DFT results

[r2SCAN+rVV10] (113)-oriented CTe2 surface in Cmce: surface energy = 0.2 J/m2
[r2SCAN] LiN3Ti2 in Immm: formation energy = -1.6 eV/atom
[derived from Berry phases for the Born charges (r2SCAN+U)] FeO4V in C2/m: largest principal Born charge of V = 7.73 e
[r2SCAN+rVV10] orthorhombic GeMgN2: lattice thermal conductivity along a at 300 K by the Boltzmann equation in r2SCAN = 63.25 W/(m K), lattice thermal conductivity along b at 300 K by the Boltzmann equation in r2SCAN = 67.11 W/(m K), lattice thermal conductivity along c at 300 K by the Boltzmann equation in r2SCAN = 68.74 W/(m K), free path beyond which half of the heat is carried at 300 K by the Boltzmann equation in r2SCAN = 283.5 nm, mean lattice thermal conductivity with one isotope of each element at 300 K by the Boltzmann equation in r2SCAN = 73.43 W/(m K), share of the heat-carrying phonons' scattering that is by four-phonon collisions at 300 K by the Boltzmann equation in r2SCAN = 1.9 %
[r2SCAN+rVV10] NdPrTe2 in P6_3mc: density = 6.94 g/cm³, energy above competing phases = -11 meV/atom, states at Fermi level = 0.41 per eV per atom
[r2SCAN+rVV10] Ba4Sn19Zn4 in I-43m: bulk modulus = 47 GPa
[r2SCAN+rVV10] Lu2S4Zn in Fd-3m: volume = 22 Å³/atom
[AMSET (on r2SCAN's bands)] Al2GaN3 in Pnnm, wavelength: 193, thickness: 2000, diameter: 80, bias: 5, gap: HSE06, bands: semilocal: mobility of electrons in the photodiode = 1032.3 cm²/(V s), mobility of holes in the photodiode = 75.6 cm²/(V s)
[r2SCAN] Hf4Se8Zn in F-43m: density = 7.42 g/cm³, energy above competing phases = 37 meV/atom, cohesive energy = 5.05 eV/atom, states at Fermi level = 0.44 per eV per atom
[Boltzmann equation in r2SCAN] Dy3GaO6 in Cmc2_1: share of the lattice thermal conductivity that is tunnelling between modes at 300 K by the Boltzmann equation in r2SCAN = 6.00 %, ratio of the best direction's lattice thermal conductivity to the worst's at 300 K by the Boltzmann equation in r2SCAN = 1.49, lattice thermal conductivity in its worst direction at 300 K by the Boltzmann equation in r2SCAN = 4.91 W/(m K), mean width of the phonons, as a share of their frequency, at 300 K by the Boltzmann equation in r2SCAN = 1.80 %, mean lattice thermal conductivity in r2SCAN at 300 K = 6 W/(m K)
[r2SCAN+D4] (0001)-oriented PtTe surface in R-3m: surface energy = 0.3 J/m2
[r2SCAN] PPb in Pmma: root-mean-square Fermi velocity = 11.26 10⁵ m/s, plasma frequency along a = 6.10 eV, plasma frequency along b = 5.35 eV, plasma frequency along c = 4.79 eV
[r2SCAN] IrRh3Sc4 in Im-3m: volume = 17 Å³/atom
[r2SCAN+rVV10] CoAsTe in P213, (210) surface, no spin: surface energy = 1.3 J/m2
[r2SCAN] Al4Ho3Sc2 in P6_3/mcm: density = 5.61 g/cm³, energy above competing phases = 69 meV/atom, states at Fermi level = 0.79 per eV per atom
[r2SCAN] N8Si2Sr3Ta2 in Pca2_1, temperature: 300: share of the heat-carrying phonons' scattering that is by four-phonon collisions at 300 K by the Boltzmann equation in r2SCAN = 20.1 %, free path beyond which half of the heat is carried at 300 K by the Boltzmann equation in r2SCAN = 13.6 nm
[r2SCAN] C2HfN4 in Pbcn: density = 3.80 g/cm³, energy above competing phases = 25 meV/atom, cohesive energy = 6.45 eV/atom
[r2SCAN] B2MnReTa in P4/mbm: density = 13.63 g/cm³, energy above competing phases = 47 meV/atom, cohesive energy = 6.70 eV/atom, states at Fermi level = 0.32 per eV per atom
[r2SCAN+rVV10] LiRu6Sb3SnTi4 in R3m, no spin: volume = 16 Å³/atom
[r2SCAN+rVV10] (110)-oriented cristobalite-like GeSe2 surface in I-42d: ionization potential = 6.0 eV
[r2SCAN+rVV10] Ba3O4Pd in Pnma: magnetic moment = 0.0 μB/atom
[r2SCAN+U] monoclinic wolframite-type CuO4W: computed least direct gap = 1.99 eV
[r2SCAN+rVV10] (010)-oriented HgTe4Zn3 surface in Pmn2_1: ionization potential = 5.3 eV
[r2SCAN+rVV10] (20-1)-oriented Ag2GeHgSTe3 surface in Cm: surface energy = 0.4 J/m2
[r2SCAN] Al3Ga2LiO8 in P4_332: magnetic moment = 0.0 μB/atom
[r2SCAN+U] Cu2MoO4 in I-4: volume = 14 Å³/atom
[r2SCAN, averaged at 300 K, over all directions] Ag2GeHgS4 in I-42m: mean hole mass = 0.95 mₑ
[r2SCAN+U] Cu6AlTa7O22 in R-3: shear modulus = 56 GPa, Young's modulus = 156 GPa
[r2SCAN] CuSe2Zn in I-42d: magnetic moment = 0.0 μB/atom
[r2SCAN+rVV10] CsTlAg2Mn6Te8 in Pmc21: magnetic moment = 0.0 μB/atom
[HSE06 with spin-orbit coupling where it matters, averaged at 300 K, over all directions] In2N4W in Fd-3m: mean hole mass in HSE06 = 0.73 mₑ
[PBEsol] CHf4N3 in P4/mmm: density = 13.72 g/cm³, energy above competing phases = 14 meV/atom, states at Fermi level = 0.27 per eV per atom